DFT results

GaAs:Mn (F-43m, N_Mn = 6.9×10²⁰ cm⁻³, 3.12% of Ga sites), without spin-orbit coupling, r2SCAN cell size and shape kept as before doping, periodically spaced neutral dopants, local point group -43m by LAK on r2SCAN geometries (remark: the same calculation in HSE06 missed its lab check) → computed change in the band gap on doping (between the host-like band edges) -0.040 eV
InGaZnO<sub>4</sub> (space group R3m) doped with 1.4×10²¹ cm⁻³ Mn on 11.1% of the In sites, host crystal with unmixed Ga and Zn layers at its undoped r2SCAN lattice constants, regularly spaced neutral dopants, without spin-orbit effects by DFT-r2SCAN (remark: not checked against measurements; other states lie between the host-like edges) → computed change in the band gap on doping (between the host-like band edges) 0.089 eV
hydrogen-doped α-Ga<sub>2</sub>O<sub>3</sub> (R-3c), 2.08% O-site substitution, 1.3×10²¹ cm⁻³, regularly spaced neutral dopants, constrained to the pristine r2SCAN cell, no SO coupling by TASK on r2SCAN geometries (remark: the same calculation in HSE06 missed its lab check) → computed change in the band gap on doping (between the host-like band edges) 0.144 eV
InAlP<sub>2</sub> (space group P-4m2) in which Be replaces 6.25% of the Al atoms (6.8×10²⁰ cm⁻³), ordered alloy, periodically repeated neutral dopants, lattice constants fixed at the undoped r2SCAN values, no SOC by HSE06 on r2SCAN geometries (remark: this method missed its lab check) → computed change in the band gap on doping (between the host-like band edges) -0.047 eV
rutile GeO<sub>2</sub> (P42/mnm) doped with Zr on 4.17% of the Ge sites (1.5×10²¹ cm⁻³), regularly spaced neutral dopants, constrained to the pristine r2SCAN cell, no SO coupling by LAK on r2SCAN geometries (remark: the same calculation in HSE06 missed its lab check) → computed change in the band gap on doping (between the host-like band edges) 0.240 eV
BAs (F-43m) with a substitutional silicon concentration of 2.3×10²¹ cm⁻³ (6.25% of the boron sublattice), regularly spaced neutral dopants, constrained to the pristine r2SCAN cell, no SO coupling by TASK on r2SCAN geometries (remark: the same calculation in HSE06 missed its lab check) → computed change in the band gap on doping (between the host-like band edges) -0.130 eV
GaAlAs<sub>2</sub>:Te (P-4m2, 6.25% of As sites, [Te] = 1.4×10²¹ cm⁻³), ordered alloy, periodically repeated neutral dopants, lattice constants fixed at the undoped r2SCAN values, no SOC by HSE06 on r2SCAN geometries (remark: this method missed its lab check) → computed change in the band gap on doping (between the host-like band edges) 0.020 eV
InAs:Ca (F-43m, N_Ca = 5.6×10²⁰ cm⁻³, 3.12% of In sites), neutral dopant repeated periodically, cell clamped at the dopant-free r2SCAN+rVV10 lattice, SO coupling ignored by TASK on r2SCAN geometries (remark: the same calculation in HSE06 missed its lab check) → computed change in the band gap on doping (between the host-like band edges) 0.110 eV
AlP (F-43m) with a substitutional oxygen concentration of 1.5×10²¹ cm⁻³ (6.25% of the phosphorus sublattice), without spin-orbit coupling, r2SCAN cell size and shape kept as before doping, periodically spaced neutral dopants, local point group 3m by HSE06 on r2SCAN geometries (remark: not checked against measurements; other states lie between the host-like edges) → computed change in the band gap on doping (between the host-like band edges) 0.106 eV, computed gap between the doped cell's filled and empty bands (at the sampled k-points) 0.358 eV
ZnTe (F-43m) with I on 1.56% of the Te sites (2.8×10²⁰ cm⁻³), periodic array of neutral dopants, at the undoped r2SCAN+rVV10 lattice, no spin-orbit coupling by TASK on r2SCAN geometries (remark: the same calculation in HSE06 missed its lab check) → computed change in the band gap on doping (between the host-like band edges) -0.020 eV
Tl-doped In<sub>2</sub>O<sub>3</sub> (Ia-3, 4.8×10²⁰ cm⁻³, 1.56% of In sites substituted), ordered array of neutral impurities, 6 nearest-neighbor O, pure host's r2SCAN lattice, local symmetry 2, spin-orbit coupling neglected by LAK on r2SCAN geometries (remark: the same calculation in HSE06 missed its lab check; another form is close in energy, and other methods may prefer it; other states lie between the host-like edges) → computed change in the band gap on doping (between the host-like band edges) -0.043 eV
ZnSe (F-43m) with Na on 3.12% of the Zn sites (6.9×10²⁰ cm⁻³), periodic array of neutral dopants, at the undoped r2SCAN lattice, no spin-orbit coupling by LAK on r2SCAN geometries (remark: the same calculation in HSE06 missed its lab check) → computed change in the band gap on doping (between the host-like band edges) 0.023 eV
2H-MoS<sub>2</sub> (P63/mmc) doped on the S site to F/(F + S) = 6.25% (2.3×10²¹ cm⁻³), bulk layered material, dopants in the neutral charge state, periodically repeated, pristine-host r2SCAN+rVV10 cell, Cs (m) point symmetry at the dopant site, without SOC by LAK on r2SCAN+rVV10 geometries (remark: not checked against measurements; another form is close in energy, and other methods may prefer it; other states lie between the host-like edges) → computed change in the band gap on doping (between the host-like band edges) 0.048 eV
SiGe (F-43m) with V on 1.56% of the Si sites (3.7×10²⁰ cm⁻³), ordered alloy, periodic array of neutral dopants, at the undoped r2SCAN lattice, no spin-orbit coupling by LAK on r2SCAN geometries (remark: the same calculation in HSE06 missed its lab check) → computed change in the band gap on doping (between the host-like band edges) 0.035 eV
2H-MoS<sub>2</sub> (P63/mmc) substitutionally doped with antimony to 3.7×10²⁰ cm⁻³ (1% of the sulfur sites), periodically doped bulk layered solid, neutral dopants, cell held at the pristine r2SCAN+rVV10 size and shape, no spin-orbit interaction by TASK on r2SCAN+rVV10 geometries (remark: the same calculation in HSE06 missed its lab check; the band edge that is followed isn't the host's outermost in this method) → computed change in the band gap on doping (between the host-like band edges) -0.046 eV
hexagonal GaN (P63mc) in which In substitutes for 1.39% of the Ga (dopant concentration 6.1×10²⁰ cm⁻³), regularly spaced neutral dopants, constrained to the pristine r2SCAN cell, no SO coupling by TASK on r2SCAN geometries (remark: the same calculation in HSE06 missed its lab check) → computed change in the band gap on doping (between the host-like band edges) -0.027 eV
hydrogen-doped α-Ga<sub>2</sub>O<sub>3</sub> (R-3c), 4.17% O-site substitution, 2.6×10²¹ cm⁻³, regularly spaced neutral dopants, constrained to the pristine r2SCAN cell, no SO coupling by TASK on r2SCAN geometries (remark: not checked against measurements; its carriers are neither clearly free nor bound) → computed change in the band gap on doping (between the host-like band edges) 0.331 eV
GaN (P63mc) with Bi on 2.78% of the N sites (1.2×10²¹ cm⁻³), periodic array of neutral dopants, at the undoped r2SCAN lattice, no spin-orbit coupling by LAK on r2SCAN geometries (remark: the same calculation in HSE06 missed its lab check; other states lie between the host-like edges) → computed change in the band gap on doping (between the host-like band edges) 0.149 eV
BP (F-43m) with a substitutional tellurium concentration of 2.7×10²¹ cm⁻³ (6.25% of the phosphorus sublattice), regularly spaced neutral dopants, constrained to the pristine r2SCAN cell, no SO coupling by LAK on r2SCAN geometries (remark: the same calculation in HSE06 missed its lab check) → computed change in the band gap on doping (between the host-like band edges) -0.110 eV
2H-MoTe<sub>2</sub> (P63/mmc) doped on the Te site to S/(S + Te) = 6.25% (1.6×10²¹ cm⁻³), periodically doped bulk layered solid, neutral dopants, cell held at the pristine r2SCAN+rVV10 size and shape, no spin-orbit interaction by TASK on r2SCAN+rVV10 geometries (remark: the same calculation in HSE06 missed its lab check; other states lie between the host-like edges) → computed change in the band gap on doping (between the host-like band edges) 0.003 eV
P-3m1 HfS<sub>2</sub> doped with 6.2×10^20 cm^-3 V on Hf sites (4.17% substitution), periodically doped bulk layered solid, neutral dopants, cell held at the pristine r2SCAN+rVV10 size and shape, no spin-orbit interaction by r2SCAN on r2SCAN+rVV10 geometries (remark: not checked against measurements) → computed change in the band gap on doping (between the host-like band edges) -0.012 eV
MgZnO<sub>2</sub>:Ga (space group Pmc2₁) with Ga substituting 6.25% of Zn, [Ga_Zn] = 1.3×10²¹ cm⁻³, ordered alloy, periodically repeated neutral dopants, lattice constants fixed at the undoped r2SCAN values, no SOC by DFT-r2SCAN (remark: the same calculation in HSE06 missed its lab check) → computed change in the band gap on doping (between the host-like band edges) -0.081 eV
MgZnO<sub>2</sub>:H (space group Pmc2₁) with H substituting 3.12% of O, [H_O] = 1.3×10²¹ cm⁻³, ordered alloy, periodic array of neutral dopants, site beside 2 Mg and 2 Zn, at the undoped r2SCAN lattice, site symmetry m, no spin-orbit coupling by LAK on r2SCAN geometries (remark: the same calculation in HSE06 missed its lab check; another form is close in energy, and other methods may prefer it) → computed change in the band gap on doping (between the host-like band edges) 0.232 eV
SiGe (F-43m) with Zn on 3.12% of the Ge sites (7.3×10²⁰ cm⁻³), ordered alloy, periodic array of neutral dopants, at the undoped r2SCAN lattice, no spin-orbit coupling by TASK on r2SCAN geometries (remark: the same calculation in HSE06 missed its lab check) → computed change in the band gap on doping (between the host-like band edges) -0.185 eV
InAs:N (F-43m, N_N = 5.6×10²⁰ cm⁻³, 3.12% of As sites), neutral dopant repeated periodically, cell clamped at the dopant-free r2SCAN+rVV10 lattice, SO coupling ignored by DFT-r2SCAN (remark: the same calculation in HSE06 missed its lab check; the doped cell's gap is inverted; the doped cell is a semimetal) → computed change in the band gap on doping (between the host-like band edges) -0.275 eV
2H-MoS<sub>2</sub> (P63/mmc) substitutionally doped with tellurium to 7.7×10²⁰ cm⁻³ (2.08% of the sulfur sites), periodically doped bulk layered solid, neutral dopants, cell held at the pristine r2SCAN+rVV10 size and shape, no spin-orbit interaction by LAK on r2SCAN+rVV10 geometries (remark: the same calculation in HSE06 missed its lab check) → computed change in the band gap on doping (between the host-like band edges) -0.032 eV
rutile GeO<sub>2</sub> (P42/mnm) doped with Ta on 4.17% of the Ge sites (1.5×10²¹ cm⁻³), regularly spaced neutral dopants, constrained to the pristine r2SCAN cell, no SO coupling by DFT-r2SCAN (remark: the same calculation in HSE06 missed its lab check; dopant states pin the Fermi level, so the carrier count is an estimate) → computed change in the band gap on doping (between the host-like band edges) 0.212 eV
BP (F-43m) with a substitutional tellurium concentration of 1.3×10²¹ cm⁻³ (3.12% of the phosphorus sublattice), regularly spaced neutral dopants, constrained to the pristine r2SCAN cell, no SO coupling by LAK on r2SCAN geometries (remark: the same calculation in HSE06 missed its lab check) → computed change in the band gap on doping (between the host-like band edges) -0.062 eV
InP (F-43m) with a substitutional thallium concentration of 1.2×10²¹ cm⁻³ (6.25% of the indium sublattice), neutral dopant repeated periodically, cell clamped at the dopant-free r2SCAN+rVV10 lattice, SO coupling ignored by LAK on r2SCAN geometries (remark: the same calculation in HSE06 missed its lab check) → computed change in the band gap on doping (between the host-like band edges) -0.145 eV
β-Ga2O3 (C2/m) with Ta on 4.17% of the Ga sites (1.6×10²¹ cm⁻³), periodic array of neutral dopants, site beside 6 O, at the undoped r2SCAN lattice, site symmetry m, no spin-orbit coupling by TASK on r2SCAN geometries (remark: the same calculation in HSE06 missed its lab check; dopant states pin the Fermi level, so the carrier count is an estimate) → computed change in the band gap on doping (between the host-like band edges) 0.127 eV
GaSb:Ge (F-43m, N_Ge = 5.5×10²⁰ cm⁻³, 3.12% of Ga sites), neutral dopant repeated periodically, cell clamped at the dopant-free r2SCAN+rVV10 lattice, SO coupling ignored by LAK on r2SCAN geometries (remark: the same calculation in HSE06 missed its lab check) → computed change in the band gap on doping (between the host-like band edges) -0.069 eV
InSb:Al (F-43m, N_Al = 4.5×10²⁰ cm⁻³, 3.12% of In sites), neutral dopant repeated periodically, cell clamped at the dopant-free r2SCAN+rVV10 lattice, SO coupling ignored by DFT-r2SCAN (remark: the same calculation in HSE06 missed its lab check) → computed change in the band gap on doping (between the host-like band edges) 0.024 eV